Calculated properties

r²SCAN predicts that tetragonal AuCaSrBa2 in #123 has a reflectance dip wavelength of 420 nm and a reflectance at the dip minimum of 43 %. r2SCAN+rVV10 gives triclinic HfFrCl14 in #1 a heat of formation of -1.0 eV per atom. r²SCAN predicts that the 237Np Mössbauer spectrum of NpIrAl4Si2 in P4/mmm has a chemical isomer shift of neptunium with respect to NpAl2 of 27 mm/s. r2SCAN+U gives trigonal K3VP2O8 in #164 an electron DOS effective mass of 5.6 m0, a conduction-band effective DOS at 300 K of 3.4e+20 cm^-3, an E(next same-spin CB) − E(lowest CB) of 1.20 eV, an effective mass of holes of 4.8 m0, a valence band DOS mass of 7.6 m0 and an effective density of states in the valence band at 300 K of 5.3e+20 cm^-3. r²SCAN gives cubic PdErSb in #216 (remark: 4f levels left out) a linear pressure coefficient of Eg of 2.7 meV/GPa, a calculated ∂Eg/∂(ln V) of -0.27 eV, a calculated volume deformation potential of the minimum direct band gap of -2.87 eV and a bulk modulus (K) of 100 GPa. r2SCAN+rVV10 gives Ag3NpI8 in R-3m a ⟨q_Bader⟩(Ag) of 0.41 e, a ⟨q_Bader⟩(Np) of 1.90 e and a ⟨q_Bader⟩(I) of -0.39 e. r2SCAN+rVV10 gives monoclinic C13H10Cl2N2O in #15 a mean atomic volume of 11 Å3/atom. r²SCAN predicts that monoclinic Ga2Au3Ca2 in #12 has an interband contribution to ε2 at 3 eV of 7.3 and an interband contribution to ε2 at 5 eV of 5.6. r2SCAN+U predicts that monoclinic VNaFr2F6 in #12 has a spontaneous magnetization of 0.13 T. r2SCAN+U predicts that Magnéli phase Ti6O11 has an effective mass of electrons of 6.50 m0. r2SCAN+U predicts that orthorhombic RhPt2CuO6 in #65 has an unscreened plasma frequency of 2.16 eV, a r.m.s. Fermi speed of 2.30 ×10⁵ m/s, a ρλ of 29.9 ×10⁻¹⁶ Ω m², an ωp,min of 1.15 eV, a largest principal plasma frequency of 3.23 eV and a resistivity scaling figure of merit ρλ for the best axis of 17.6 ×10⁻¹⁶ Ω m². r2SCAN shifted to the HSE06 gap predicts that RbTlW2O8 in P-3m1 has a refractive index at 589 nm (E ⊥ c) of 1.79 and a RI at 589 nm (along c) of 1.82.